Calculated properties

LaZrAs(100) (#129), film thickness 10.4 Å / LDA (VWN) / density of states within about 0.2 eV of the Fermi level 1.127 states/eV per atom
Ca2Pt2GaSn3 (Cm), (010) surface, 8.7 Å film / HSE06 / work function 3.96 eV
Lu2SiGeO7 (#8) / r²SCAN / elastic Debye temperature 433.2 K
C15 ErPt2, point defect Zr_Er, substituted fraction x = 1/8 / PBEsol (remark: not the ground state; doubtful) / substitution energy 0.89 eV
HfAgZn(11-20) (#187), film thickness 6.8 Å / PET-MAD-S 1.6 (machine-learned potential) / surface energy 1.68 J/m²
TlNi3O6(010) (#12), film thickness 4.2 Å / HSE06 / density of states within about 0.2 eV of the Fermi level 0.380 states/eV per atom
In4Ga3Sb7 (#8), neutral point defect Sb_Ga (site 1 of 3), simulation box of 42 atoms / r²SCAN (remark: doubtful) / net spin moment of the cell 0.444 μB / largest spin moment on one atom 0.067 μB
KCNSe(010) (#14), film thickness 3.7 Å / HSE06 / surface energy 0.11 J/m²
Zr4MnRh3 (P4/mmm), (110) surface, 4.6 Å film / r²SCAN+rVV10 (remark: doubtful: it includes the strain energy of another functional's geometry) / surface energy 1.96 J/m²
Pt3Pd4Au (C2/m), neutral Au-on-Pd antisite (next to 3 Au, 4 Pd and 5 Pt), 32-atom cell, from the pure elements / TM (remark: doubtful: it includes the strain energy of another functional's geometry) / defect formation energy 0.06 eV
HfZr3P3O (#71) / PBEsol (remark: doubtful: the cell and its end members may not have kept one structure) / energy of mixing from Zr4P3O and Hf4P3O in the Cmmm structure -4.445 meV/atom
Co3RuAg6Cu6 (#6) / r²SCAN / density of states within about 0.4 eV of the Fermi level 0.482 states/eV per atom / spin polarisation near the Fermi level -30.04 % / largest spin moment on one atom 2.052 μB
TiAuCuIn(110) (#216), film thickness 9.0 Å / vdW-DF2 (remark: doubtful: it includes the strain energy of another functional's geometry) / surface energy 0.73 J/m²
HfRu2Ge (Fm-3m), Pb substituting for Ge, 1 in 8 / vdW-DF3-opt1 (remark: doubtful: it includes the strain energy of another functional's geometry) / substitution energy 1.79 eV
Ca2Pd6Ge3 (P31m), neutral Pd vacancy (10-fold site), 33-atom cell / HSE06 / density of states within about 0.4 eV of the Fermi level 0.376 states/eV per atom
KRhSe2 (R-3m) / AM05 / calculated widest gap near the Fermi level 0.689 eV / calculated gap between filled and empty levels 0.689 eV